At the Boltzmann transport at a constant relaxation time (r2SCAN's bands fitted to HSE06's, with spin-orbit coupling) level, Cd$_{5}$Mg$_{3}$Se$_{16}$ (R$\bar{3}$, No. 148) (temperature: 600, bands: hse06, doping: 19) shows a Seebeck coefficient with 10¹⁹ holes per cm³ at 600 K from the bands alone of 455 μV/K, a conductivity mass with 10¹⁹ holes per cm³ at 600 K of 0.62 mₑ, a complexity factor with 10¹⁹ holes per cm³ at 600 K of 4.7, a peak power factor with holes at 600 K for 10 fs of 38.3 μW/(cm K²), a peak power factor with holes at 600 K for 10 fs along the best axis of 38.5 μW/(cm K²) and a ratio of the best axis's peak power factor with holes at 600 K to the worst axis's at that doping of 1.0.
At the Boltzmann transport at a constant relaxation time (r2SCAN's bands fitted to HSE06's, with spin-orbit coupling) level, Ga2Te5 (I4/m) (temperature: 600, bands: hse06, doping: 19) shows a Seebeck coefficient with 10¹⁹ holes per cm³ at 600 K from the bands alone of 486 μV/K, a conductivity mass with 10¹⁹ holes per cm³ at 600 K of 0.53 mₑ, a complexity factor with 10¹⁹ holes per cm³ at 600 K of 8.5, a peak power factor with holes at 600 K for 10 fs of 58.4 μW/(cm K²), a peak power factor with holes at 600 K for 10 fs along the best axis of 79.0 μW/(cm K²) and a ratio of the best axis's peak power factor with holes at 600 K to the worst axis's at that doping of 4.6.